Calculated properties

r²SCAN gives Ga8PbSi7O28 [P1, no. 1] a ΔH_f of -2.38 eV atom⁻¹.
r²SCAN gives Ni5Ba6O15 [R32, no. 155] a mass density of 6.22 g/cc, an energy above the lowest-energy combination of other phases of 11 meV/atom and a cohesive energy of the solid of 5.03 eV atom⁻¹.
HSE gives petedunnite (CaZnSi2O6) [C2/c] a ΔH_f of -2.74 eV atom⁻¹.
r²SCAN gives Tl3Dy5 [I4/mcm, no. 140] a mass density of 10.33 g/cc, an energy above the lowest-energy combination of other phases of 30 meV/atom and a DOS at the Fermi level of 0.54 per eV per atom.